compound & space group & case & theory & remark & result \\
\hline
Cu2 Ge4 Ta1 Ti1 & P4mm & $\mathrm{V_{Ta}}^{×}$, 32-site supercell & AM05 & - & N(E) within ~0.4 eV of E$_{F}$ 0.383 states/eV per atom \\
Al1 Co2 Ti3 & P4/mmm & (110) face, t$_{film}$ = 4.0 Å & MACE-MPA-0 (machine-learned potential) & - & E$_{surf}$ 1.68 J/m² \\
Be1 Cd2 Hg2 S5 & P1 & - & GGA-PBEsol & - & volume per atom 22.3 Å³ per atom \\
Al3 Ir2 Rh1 & P4/mmm & - & HSE & - & N(E) within ~0.4 eV of E$_{F}$ 0.191 states/eV per atom \\
Ge3 O1 Y5 & P6$_{3}$/mcm & $\mathrm{Lu_{Y}}$ (8-fold site), substituted fraction x = 1/20 & HSE & doubtful: it includes the strain energy of another functional's geometry & substitution energy E$_{sub}$ 0.06 eV \\
Li3HTeO4 & P21/m & neutral Li-on-Te antisite, 36-atom cell & GW (G0W0 from r2SCAN) & doubtful & theoretical widest band gap in the vicinity of the Fermi level 3.699 eV \\
Al2 Au2 U1 & Cmme & (110) face, t$_{film}$ = 4.3 Å & DFT-LDA & not the ground state & E$_{surf}$ 1.49 J/m² \\
Cd1 Cs1 O4 Ti1 Tl1 & I$\bar{4}$ & - & HSE & - & strong-absorption onset (α = 10 μm⁻¹) 4.444 eV; optical reflectance for 589 nm light 10.71 %; index of refraction n for 589 nm light 1.973; k at 589 nm 0.000; index of refraction n for 193 nm light 2.150; k at 193 nm 0.783 \\
RbGaPH & P3m1 & (11-20) surface, 7.9 Å film & r2SCAN+D3(BJ) & - & E$_{vac}$ − E$_{VBM}$ 3.84 eV \\
Cu5 Ru1 Ti6 & Cmm2 & - & HISS & - & N(E) within ~0.4 eV of E$_{F}$ 0.494 states/eV per atom \\
TiSb & P213 & - & MS-PBEl & - & N(E) within ~0.4 eV of E$_{F}$ 0.569 states/eV per atom \\
BaCaZn & C2/m & (010) surface, 8.9 Å film & HSEsol & - & work function φ 2.51 eV \\